Computed values

Within CCSD(T)//ωB97X-D3(BJ), gaseous GeMe2I (name: iododimethylgermanium) (remark: not checked against measurements) is found to have a vertical IP of 7.67 eV, an adiabatic IP of 6.78 eV and an AEA of 2.27 eV.
gaseous RhCp(cod) (name: (1,5-cyclooctadiene)(cyclopentadienyl)rhodium) was studied in PBE0-D3(BJ)//ωB97X-D3(BJ) (remark: not checked against measurements), where its vertical IP equals 6.92 eV and its adiabatic IP equals 6.49 eV.
gaseous WO(OH)2 (name: dihydroxooxotungsten) was studied in CCSD(T)//ωB97X-D3(BJ) (remark: not checked against measurements), where its vertical IP equals 8.03 eV, its adiabatic IP equals 7.92 eV, its VEA equals 0.16 eV, its AEA equals 0.91 eV and its VDE (anion) equals 1.58 eV.
gaseous ClCN (name: cyanogen chloride) was studied in CCSD(T)//ωB97X-D3(BJ), where its vertical IP equals 12.54 eV, its adiabatic IP equals 12.30 eV and its AEA equals 0.91 eV.
Within ωB97M-V//ωB97X-D3(BJ), gaseous CFI2 (name: fluorodiiodomethyl radical) (remark: not checked against measurements) is found to have a vertical IP of 8.18 eV, a VEA of 1.14 eV, an AEA of 2.47 eV and a VDE (anion) of 3.33 eV.
Within CCSD(T)//ωB97X-D3(BJ), gaseous InF3(C2H4) (name: (ethylene)trifluoroindium) (remark: not checked against measurements) is found to have a vertical IP of 12.60 eV, an adiabatic ionization energy (AIE) including structural rearrangement of the cation of 10.42 eV, a VEA of 0.14 eV, an AEA of 1.85 eV and a VDE (anion) of 3.19 eV.
Within B2GP-PLYP-D3(BJ)//ωB97X-D3(BJ), gaseous As(tBu)Cl2 (name: (tert-butyl)dichloroarsine) is found to have a vertical IP of 9.27 eV.
Within PBE0-D3(BJ)//ωB97X-D3(BJ), gaseous TaCl4(OCH2CF3) (name: tetrachloro(2,2,2-trifluoroethoxo)tantalum) (remark: not checked against measurements) is found to have a vertical IP of 10.73 eV, an adiabatic ionization energy (AIE) including structural rearrangement of the cation of 9.82 eV, a VEA of 1.60 eV, an AEA of 2.31 eV and a VDE (anion) of 2.68 eV.